* gaseous ethylbenzene (PhEt), C atom (bonded to 3 H and C), molecule in vacuo: r²SCAN+rVV10 C–H bond length 1.09 angstrom, length of the C–C bond 1.53 angstrom
* hydroxylated α-cristobalite SiO2(101) (single silanols, 4.9 OH/nm²), C atom (in C5H13O2Si; bonded to 2 H and 2 C) of the adsorbed product of the step O-H* + Si(nPr)(OMe)3 → O-Si(nPr)(OMe)2* + MeOH, coverage = 0.61/nm2: r²SCAN+rVV10 (remark: the product may have lower forms) C–H bond length 1.09 angstrom, C-C bond length (min) 1.52 angstrom, longest C–C bond length 1.54 angstrom, z coordinate relative to the highest non-hydrogen atom of the slab without adsorbate 1.7 angstrom